According to DFT-LDA, Ge2Bi2S5 in #164 (+1.2% biaxial strain in the (0001) plane) has a calculated E_g (direct) of 0.245 eV.

At the GGA-PBEsol level, Ru2CuAl in #10 (remark: doubtful) shows an avg. Fermi velocity v_F of 2.889 10⁵ m/s.

At the HSE level, Pb2Zn2SeTe3 in #115 shows a formation energy of -0.41 eV atom⁻¹.

At the GGA-PBEsol level, InGaP2 in #156 (-3% biaxial strain in the (0001) plane) shows a calculated E_g (direct) of 0.724 eV. In experiments on unstrained Ga0.5In0.5P (alloy, F-43m), the band gap is 1.9 eV (298 K, direct, random alloy (disordered Ga/In)).

At the HSE12s level, TaTi5C4 in #156 shows a mean atomic volume of 12.2 Å³ per atom.

At the GGA-PBEsol level, Al5N2PAs2 in #160 (R3m order with 10% unlike pairs) shows a mean atomic volume of 17.0 Å³ per atom.

According to HSE, Au3Sc3S3Te2Se in #8 has a calculated E_g (direct) of 1.025 eV and a directionally averaged hole effective mass (harmonic mean) of 0.543 m0.

According to AM05, Ba3CaTe2Se2 in #46 has an electron effective mass m* of 0.35 m0.